1. MnCr2C2 in Cmcm: PBEsol K0 326 GPa
2. Hf2ON2H2 in R-3m: r²SCAN+D4 K0 78 GPa
3. MnCuTeO6 in P42nm: r²SCAN+U K0 192 GPa
4. Sr3P2O in P4/mbm: r²SCAN+rVV10 K0 66 GPa
5. ScTi4N4 in C2/c: r2SCAN K0 222 GPa
6. SrGe2 in P63mc: r²SCAN+rVV10 K0 54 GPa
7. TaMo2Ga in P4/nmm: PBEsol K0 206 GPa
8. SrGe2B2O8 in Pnma: r2SCAN K0 95 GPa